First-principles data

formula, case, method, remark, "q(E_F = E_VBM), a-Al₂O₃ [e]", stable charge state with the Fermi level at the conduction band minimum of a-Al₂O₃ [e]
"near-interfacial V_O in an amorphous Al₂O₃/SiO₂ bilayer, both layers amorphous", "d = 3.2 Å from interface 2 into a-Al₂O₃, local coordination 3 × Al", TASK, one site in one model; shallow levels aren't counted; a lower structure may be missing, 2, -1